DFT results

formula; space group; case; experimental value; functional; remark; result
cadmium cyanamide; #166; +3% shear strain between [0001] and [11-20]; -; GGA-PBEsol; -; calculated Eg^dir 2.361 eV
aluminum phosphide; #187; -; AlP (phase not stated): band gap 2.5 eV (rounded value); r2SCAN-L; -; calculated band-gap energy 0.0 eV
K4SnPbSe2Te2; #6; -; -; r²SCAN; -; calculated band-gap energy 1.2 eV
Si5C; #187; -3% uniaxial strain along [1-100]; -; MEAM (force field); -; frequency of the lowest Γ-point optical mode (negative values denote imaginary frequencies) 69.63 cm^-1
La3AuGa2; #123; -; -; HSE12; -; volume per atom 27 Å³ per atom
Ba4MgSe5; R-3m; -; -; r²SCAN; -; "frequency of the lowest Γ-point optical mode (negative values denote imaginary frequencies) 38.79 cm^-1; ε∞ (isotropic average) 5.144; directionally averaged long-wavelength refractive index 2.268; ne − no 0.004"
Ca2ThTeS3; #38; -; -; r²SCAN; -; me* 0.54 m0
AgPdH3; #194; -; -; HSE06; -; calculated band-gap energy 0.0 eV
Ga5AlP4Sb2; Pmm2; -; -; SCAN0; -; calculated band-gap energy 1.8 eV
YAl2CNO; #166; -; -; LDA; doubtful: the gap is so narrow that the bands may be inverted; hole effective mass (harmonic mean over directions) 0.458 m0
Sc2SnSe; #166; -; -; LDA; -; θD^el 226.0 K
Y2In2S; R-3m; -1% biaxial strain in the (0001) plane; -; r²SCAN; -; "DOS within ~0.2 eV of EF 0.569 states/eV per atom; energy relative to the unstrained structure 1.419 meV/atom; half-trace of the in-plane stress tensor (compression negative) -0.893 GPa"